Calculated properties

Within LDA, SrInGaSe4 (space group I222) (remark: doubtful: it includes the strain energy of another functional's geometry) is found to have a formation energy referenced to the I422 phases of SrIn2Se4 and SrGa2Se4 of 2.425 meV atom⁻¹.